[evGW@r2SCAN] GeSi4 (space group I-4m2), at 1 GPa: calculated E_gap = 1.12 eV [experiment: Si0.8Ge0.2 (alloy, amorphous): optical gap = 1.62 eV (film, hydrogenated (a-Si1-xGex:H), glow discharge)]